Simulation summary

Compound & Space group & Functional & Theoretical energy gap [eV] \\
\hline
cubic strontium difluoride & - & evGW@r²SCAN & 11.52 \\
Ti₃W₃Au₂ intermetallic & No. 155 & r2SCAN & 0.00 \\
strontium calcium oxide SrCaO₂ & No. 166 & SCAN0 & 5.96 \\
HfNiBi intermetallic & No. 216 & PBEsol & 0.00 \\